At the r²SCAN+rVV10 level, the reaction O-H* + Hf(MeCp)2Me(OMe) → O-Hf(MeCp)2Me* + MeOH (first ligand exchange) on α-cristobalite SiO2(101) with 4.9 Q3 silanols (single Si-OH) per nm² (1.63 nm² cell) (remark: this method missed its lab check on barriers) shows a forward reaction barrier from the adsorbed state of 0.37 eV, an apparent barrier referenced to separated reactants of -0.74 eV, a backward barrier from the adsorbed products of 0.68 eV and an overall activation energy, largest rise from any state to a later one, with desorption included of 0.71 eV.
At the r²SCAN+rVV10 level, the etch step (*Si)2(*SiH)SiF + HF(g) → (*Si)2SiF2 + *SiH2 (HF breaking the Si-Si dimer bond) on (2×1) Si(100) with H on every dimer atom, one each (1.18 nm² cell) (remark: this method missed its lab check on barriers) shows an intrinsic barrier from the adsorbed state of 1.46 eV, an energy of the TS referenced to the separated reactants of 1.08 eV and an Eb,rev of 2.67 eV.